Q: What does DFT (PBEsol) give for rhombohedral CNiO₃ (R3̄c, #167) (-1% uniaxial deformation along [11̄00]) (remark: not the ground state; doubtful)?
A: The mean electron effective mass is 2.52 electron masses.

Task: estimate the WC result for cubic Br₆Cs₂GaNa (Fm3̄m, #225).
Answer: mean electron effective mass 0.31 electron masses

Task: estimate the DFT (PBEsol) result for ZnBe2S2Se (C222).
Answer: mean electron effective mass 0.29 electron masses

Q: What does DFT (PBEsol) give for LiYTi2O6 (R3) (-0.5% uniaxial strain along [11-20]) (remark: doubtful)?
A: The mean electron effective mass is 2.19 electron masses.